Q: What does hybrid DFT (HSE06) give for the Si$_{Ga}$ defect (site 1 of 2) in InGaAs$_{2}$ [R3, No. 146] (25% Si-doped)?
A: The calculated HOMO-LUMO energy gap ΔE$_{HL}$ is 0.000 eV.

Q: What does r2SCAN+rVV10 give for the P$_{Ge}$ defect (6-fold site) in monoclinic CaGe$_{2}$O$_{5}$ (sublattice concentration 1/8)?
A: The calculated HOMO-LUMO energy gap ΔE$_{HL}$ is 0.000 eV.

Task: estimate the hybrid DFT (HSE06) result for In4PAs2Sb [P1].
Answer: calculated HOMO-LUMO energy gap ΔE$_{HL}$ 0.137 eV

Q: What does rVV10 give for the N$_{S}$ defect (site 1 of 2) in Hf$_{3}$ZrS$_{2}$Se$_{6}$ [P3m1, No. 156] (sublattice concentration 1/8)?
A: The calculated HOMO-LUMO energy gap ΔE$_{HL}$ is 0.000 eV.

Q: What does DFT (PBEsol) give for the N$_{S}$ defect (site 5 of 5) in Cd$_{8}$S$_{5}$Te$_{3}$ [Cm, No. 8] (sublattice concentration 1/10)?
A: The calculated HOMO-LUMO energy gap ΔE$_{HL}$ is 0.000 eV.

Q: What does DFT (r2SCAN) give for Te substituting for Br (site 2 of 2) in Pb4AsSbBr2 [P2/m] (1 in 8)?
A: The calculated HOMO-LUMO energy gap ΔE$_{HL}$ is 0.000 eV.

Task: estimate the hybrid DFT (HSE06) result for the Te$_{Ge}$ defect (site 2 of 2) in ST12 germanium (8.33% Te-doped).
Answer: calculated HOMO-LUMO energy gap ΔE$_{HL}$ 0.020 eV

Task: estimate the DFT (PBEsol) result for the neutral Cd$_{Pb}$ defect (site 2 of 4) in Pb$_{4}$Cd$_{2}$SnTe$_{7}$ [Cm, No. 8] (42 atoms per supercell).
Answer: calculated HOMO-LUMO energy gap ΔE$_{HL}$ 0.000 eV

Q: What does r2SCAN+D3(BJ) give for the Mn$_{Cu}$ defect in CuAsSe$_{2}$ [Pnma, No. 62] (12.5% Mn-doped) (remark: doubtful: the moment doesn't fit the electron count, so bands are partly filled on this k-mesh)?
A: The calculated HOMO-LUMO energy gap ΔE$_{HL}$ is 0.000 eV.

Task: estimate the rev-vdW-DF2 result for the neutral V$_{Te}$ defect (6-fold site) in TeAs$_{2}$ [P-3m1, No. 164] (63 atoms per supercell).
Answer: calculated HOMO-LUMO energy gap ΔE$_{HL}$ 0.000 eV

Task: estimate the hybrid DFT (HSE06) result for the neutral V$_{Al}$ defect (site 2 of 6) in Al$_{6}$BP$_{7}$ [R3m, No. 160] (42 atoms per supercell).
Answer: calculated HOMO-LUMO energy gap ΔE$_{HL}$ 0.000 eV

Task: estimate the r2SCAN+D3(BJ)-ATM result for the neutral Ga$_{i}$ defect in InGa$_{2}$Al$_{3}$P$_{6}$ [P-4m2, No. 115] (24 atoms per supercell).
Answer: calculated HOMO-LUMO energy gap ΔE$_{HL}$ 0.000 eV